RPBE run on Ru diffusion along the coincidence interface of Rh(111) with Si-terminated 3C-SiC(111), 4:3 lattice match, 30° rotation, strains of 0.7% and 0.7% in SiC (remark: the same calculation in r2SCAN missed its lab check; an idealized interface) finished: Q = E_f + E_m along [-101] (E_f = 0 if no defect must form) = 3.25 eV, Q = E_f + E_m along [1-21] (E_f = 0 if no defect must form) = 3.25 eV
PBEsol run on Si diffusion in fcc Al along the Σ3 (111) symmetric tilt grain boundary with tilt axis [1-10] (remark: the same calculation in r2SCAN missed its lab check) finished: Q = E_f + E_m along [1-10] (E_f = 0 if no defect must form) = 1.19 eV, Q = E_f + E_m along [11-2] (E_f = 0 if no defect must form) = 1.19 eV, minimum activation energy over directions, referenced to bulk diffusion = -0.09 eV, Q_gb − Q_v + E_seg (minimum over directions, E_seg < 0 for segregation) = -0.11 eV
r2SCAN run on Re diffusion along the Σ7 (21-30)[0001] symmetric tilt grain boundary in hcp Ru (remark: this method missed its lab check) finished: Q = E_f + E_m along [0001] (E_f = 0 if no defect must form) = 2.44 eV, Q = E_f + E_m along [4-510] (E_f = 0 if no defect must form) = 3.58 eV
RPBE run on Li migration along the fcc Rh Σ11 (113)[1-10] symmetric tilt GB (remark: the same calculation in r2SCAN missed its lab check) finished: Q = E_f + E_m along [1-10] (E_f = 0 if no defect must form) = 2.19 eV, Q = E_f + E_m along [33-2] (E_f = 0 if no defect must form) = 2.87 eV, minimum activation energy over directions, referenced to bulk diffusion = -1.04 eV, Q_gb − Q_v + E_seg (minimum over directions, E_seg < 0 for segregation) = -1.17 eV